Crystal & Space group & System & Theory & Remark & Enthalpy of formation [eV per atom] \\
\hline
trigonal Sn2SrTe3 & P-3m1 & - & HSE06 & - & -0.79 \\
trigonal Al2Pt6Ni3Ir & P3m1 & - & LDA & doubtful: it includes the strain energy of another functional's geometry & -0.22 \\
orthorhombic Co2VY2 & Immm & - & PET-OMat-S (machine-learned potential) & - & -0.17 \\
Sb2Ga2PAs3 & F-43m & - & revTPSS & doubtful: it includes the strain energy of another functional's geometry & 0.21 \\
TaCoNi2 & Amm2 & - & r²SCAN & - & -0.26 \\
tetragonal PbGaPt2Ca & P4/nmm & - & r²SCAN & - & -0.67 \\
Cu2ZnGeS4 & P-42m & - & r²SCAN & - & -0.56 \\
WTiCo8Al2 & P3m1 & - & HSE06 & doubtful: it includes the strain energy of another functional's geometry & 0.00 \\
cubic IrMo3N & Pm-3m & - & GGA-PBEsol & - & -0.32 \\
rhombohedral NiInF6 & R-3 & FM & r²SCAN & doubtful: it includes the strain energy of another functional's geometry & -2.32 \\
orthorhombic SnGa2Pd3Sr3 & Imm2 & - & r²SCAN & - & -0.67 \\
rhombohedral Cu6Rh & R-3m & - & SCAN & doubtful: it includes the strain energy of another functional's geometry & 0.04 \\